Computed values

C15 LaRh₂ [Fd3̄m] by isotropic Eliashberg theory in r²SCAN → isotropic Migdal–Eliashberg critical temperature 0.0 K
rhombohedral In₃S₄ [R3̄m] by isotropic Eliashberg theory in PBEsol → isotropic Migdal–Eliashberg critical temperature 1.3 K
cubic La₃S₄ [I4̄3d] by isotropic Eliashberg theory in PBEsol → isotropic Migdal–Eliashberg critical temperature 13.4 K; vs measured: superconducting temperature = 8 K (γ, Th3P4 type, approximate value)
monoclinic CoNiP₆ [C2/m], spin-orbit: if heavy by isotropic Eliashberg theory in r²SCAN → isotropic Migdal–Eliashberg critical temperature 2.3 K
Hf3H8 [R-3m], spin-orbit: if heavy by Eliashberg theory (on r²SCAN's linear response, with PBEsol's spin-orbit correction) → isotropic Migdal–Eliashberg critical temperature 0.8 K, superconducting transition temperature from anisotropic Eliashberg theory in r2SCAN, including any correction for spin-orbit coupling 3.2 K, electron-phonon interaction constant λ 0.49, Allen-Dynes logarithmic average frequency ω_ln (r2SCAN, any SOC correction included) 18.8 meV, r2SCAN electronic specific heat coefficient γ, including any spin-orbit correction 7.60 mJ/(mol K²), clean-limit London penetration depth (r2SCAN, with any spin-orbit correction) 73 nm
Y4Be4Al3Si [P-6m2], spin-orbit: if heavy by isotropic Eliashberg theory in r²SCAN → isotropic Migdal–Eliashberg critical temperature 7.1 K
monoclinic Al₆Si₂Zn [C2/m], spin-orbit: if heavy by isotropic Eliashberg theory in r²SCAN → isotropic Migdal–Eliashberg critical temperature 6.0 K
trigonal AuBe₃Pd₂ [P3̄m1], spin-orbit: if heavy by Eliashberg theory (on r²SCAN's linear response, with PBEsol's spin-orbit correction) → isotropic Migdal–Eliashberg critical temperature 2.2 K, superconducting transition temperature from anisotropic Eliashberg theory in r2SCAN, including any correction for spin-orbit coupling 2.3 K, electron-phonon interaction constant λ 0.61, Allen-Dynes logarithmic average frequency ω_ln (r2SCAN, any SOC correction included) 13.9 meV, r2SCAN electronic specific heat coefficient γ, including any spin-orbit correction 7.68 mJ/(mol K²), clean-limit London penetration depth (r2SCAN, with any spin-orbit correction) 31 nm
trigonal Ba₃Ga₂Ge₄ [P31m] by isotropic Eliashberg theory in r²SCAN → isotropic Migdal–Eliashberg critical temperature 5.8 K
rhombohedral AlN₅Ti₄ [R3̄m], spin-orbit: if heavy by isotropic Eliashberg theory in r²SCAN → isotropic Migdal–Eliashberg critical temperature 8.9 K
rhombohedral Hf₂N₄TiZr [R3̄m] by isotropic Eliashberg theory in r²SCAN → isotropic Migdal–Eliashberg critical temperature 11.2 K
cubic N₇Ti₈ [Fm3̄m] by isotropic Eliashberg theory in PBEsol → isotropic Migdal–Eliashberg critical temperature 18.0 K
beta-Bi₂Pd by isotropic Eliashberg theory in PBEsol → isotropic Migdal–Eliashberg critical temperature 2.8 K; vs measured: superconducting temperature = 5.1 K (β, single crystal, electrical resistivity)
Tc7Ni [P-6m2], spin-orbit: if heavy by isotropic Eliashberg theory in r²SCAN → isotropic Migdal–Eliashberg critical temperature 12.6 K
HfTa3Nb4 [Im-3m], spin-orbit: if heavy by Eliashberg theory (on r²SCAN's linear response, with PBEsol's spin-orbit correction) → isotropic Migdal–Eliashberg critical temperature 15.4 K, superconducting transition temperature from anisotropic Eliashberg theory in r2SCAN, including any correction for spin-orbit coupling 15.7 K, electron-phonon interaction constant λ 1.53, Allen-Dynes logarithmic average frequency ω_ln (r2SCAN, any SOC correction included) 11.6 meV, r2SCAN electronic specific heat coefficient γ, including any spin-orbit correction 69.74 mJ/(mol K²), clean-limit London penetration depth (r2SCAN, with any spin-orbit correction) 41 nm
orthorhombic B₆Cr₂SiV₂ [Cmmm] by isotropic Eliashberg theory in PBEsol → isotropic Migdal–Eliashberg critical temperature 0.0 K